Computed values

solid C12H28GeO4 (SMILES CC(C)[O][Ge]([O]C(C)C)([O]C(C)C)[O]C(C)C) (molecular crystal, space group I41/a, 2 formula units per primitive cell) was studied in rev-vdW-DF2 (remark: this method missed its lab check on differences between like compounds; probably too high, as the crystal has no thermal expansion or disorder), where its sublimation entropy at 298 K and 1 bar equals 259 J/(mol K).